At the MACE-MPA-0 (machine-learned potential) level, the (010) facet of yttrium hafnate (C2/m) (4.7-Å-thick slab) shows a surface energy per unit area of 1.4 J/m2.

According to DFT (PBE), the (11-20) facet of SrZn2N2 (P-3m1) (7.1-Å-thick slab) has a surface energy per unit area of 1.0 J/m2.

At the r2SCAN meta-GGA level, the (010) facet of ordered W0.75Mo0.25 (Immm) (8.9-Å-thick slab) (remark: doubtful: it includes the strain energy of another functional's geometry) shows a surface energy per unit area of 3.4 J/m2.

At the PET-OMat-S (machine-learned potential) level, the (11-20) facet of MoRh (P-6m2) (8.2-Å-thick slab) shows a surface energy per unit area of 2.5 J/m2.

According to DFT (PBEsol), the (110) facet of HfSnS4 (Imma) (10.2-Å-thick slab) has a surface energy per unit area of 0.4 J/m2.

At the SevenNet-l3i5 (machine-learned potential) level, the (11-20) surface of In4NP3 (R3m) (8.1 Å film) shows a surface energy per unit area of 0.5 J/m2.

At the DFT (PBEsol) level, the (110) surface of zinc-blende ZnS (F-43m) (3.8 Å film) shows a surface energy per unit area of 0.4 J/m2.

At the PBEsol+D3 level, the (11-20) surface of InAlPAs (R3m) (4.1 Å film) (remark: doubtful: it includes the strain energy of another functional's geometry) shows a surface energy per unit area of 0.7 J/m2.

At the DFT (PBEsol) level, the (11-20) surface of Al2CTe (R3m) (7.3 Å film) (remark: doubtful: it includes the strain energy of another functional's geometry) shows a surface energy per unit area of 0.6 J/m2.

According to r2SCAN meta-GGA, the (0001) facet of A-type scandium(III) oxide (16.7-Å-thick slab) has a surface energy per unit area of 0.6 J/m2.

According to SevenNet-0 (machine-learned potential), the (10-11) facet of rhombohedral elemental bismuth (R-3m) (7.4-Å-thick slab) has a surface energy per unit area of 0.2 J/m2. In the lab, Bi (phase not stated) shows a mean surface energy of 0.5 J/m² (513 K).

At the PET-MAD-S 1.6 (machine-learned potential) level, the (110) facet of LiRuIn2 (Fm-3m) (4.5-Å-thick slab) shows a surface energy per unit area of 0.9 J/m2.

According to PET-OMAD-S (machine-learned potential), the (110) facet of ordered Si1.5Ge0.5C (C2221) (9.1-Å-thick slab) has a surface energy per unit area of 1.5 J/m2.

According to DFT (PBEsol), the (010) facet of ordered Zr0.5Ti0.5Si2 (Amm2) (9.0-Å-thick slab) has a surface energy per unit area of 2.1 J/m2.

At the MACE-MPA-0 (machine-learned potential) level, the (010) surface of TaWMo2 (Cmm2) (4.6 Å film) shows a surface energy per unit area of 2.7 J/m2.

At the DFT-LDA level, the (11-20) facet of ordered In0.4Ga0.4Al0.2As (R3m) (4.1-Å-thick slab) (remark: doubtful: it includes the strain energy of another functional's geometry) shows a surface energy per unit area of 0.6 J/m2.

At the DFT (PBE) level, the (11-20) facet of PbSiGe2 (R3m) (8.3-Å-thick slab) shows a surface energy per unit area of 0.6 J/m2.

According to MACE-MPA-0 (machine-learned potential), the (110) surface of CoFe3 (P4/mmm) (5.9 Å film) has a surface energy per unit area of 2.4 J/m2.

According to BLYP, the (11-20) surface of Pb3S2Se (P-3m1) (8.4 Å film) (remark: doubtful: it includes the strain energy of another functional's geometry) has a surface energy per unit area of 0.1 J/m2.

At the r2SCAN meta-GGA level, the (100) surface of GeSi2C2Sn (I-4m2) (3.5 Å film) (remark: doubtful: it includes the strain energy of another functional's geometry) shows a surface energy per unit area of 0.9 J/m2.

According to MACE-MPA-0 (machine-learned potential), the (100) surface of Li2HfO3 (C2/m) (4.7 Å film) has a surface energy per unit area of 0.6 J/m2.

At the DFT (PBEsol) level, the (0001) facet of ilmenite-type zinc tin trioxide (9.4-Å-thick slab) shows a surface energy per unit area of 0.5 J/m2.

According to DFT (PBE), the (010) facet of CSi4 (C2/m) (3.5-Å-thick slab) (remark: doubtful: it includes the strain energy of another functional's geometry) has a surface energy per unit area of 0.8 J/m2.

At the DFT (PBEsol) level, the (10-10) surface of Ti2Ga (P63/mmc) (7.7 Å film) shows a surface energy per unit area of 2.3 J/m2.

According to SevenNet-l3i5+D3(BJ) (machine-learned potential), the (10-10) surface of ZnTe (P63mc) (12.4 Å film) has a surface energy per unit area of 0.7 J/m2. Experiment gives ZnTe (F-43m) a surface energy of 0.56 J/m² ((110) face, fracture energy, fracture experiments).

At the EAM (force field) level, the (110) facet of CsCl-type TiFe (12.4-Å-thick slab) shows a surface energy per unit area of 1.8 J/m2.

At the DFT (PBE) level, the (010) facet of ordered Hf0.5Ti0.5Si (P21/m) (5.6-Å-thick slab) shows a surface energy per unit area of 1.8 J/m2.

At the SevenNet-l3i5 (machine-learned potential) level, the (100) surface of SrLaCuO4 (I4mm) (9.5 Å film) shows a surface energy per unit area of 0.9 J/m2.

According to DFT (PBEsol), the (110) surface of SnGeSeTe (P4mm) (11.8 Å film) has a surface energy per unit area of 0.2 J/m2.

According to PBEsol+D3, the (0001) facet of Cu3Sn (P63/mmc) (8.6-Å-thick slab) (remark: doubtful: it includes the strain energy of another functional's geometry) has a surface energy per unit area of 1.7 J/m2.

At the DFT (PBEsol) level, the (100) facet of ordered Ta0.2Nb0.8Ru (C2/m) (13.2-Å-thick slab) shows a surface energy per unit area of 2.7 J/m2.

At the SevenNet-l3i5 (machine-learned potential) level, the (010) facet of RbBSe3 (P21/c) (12.3-Å-thick slab) shows a surface energy per unit area of 0.1 J/m2.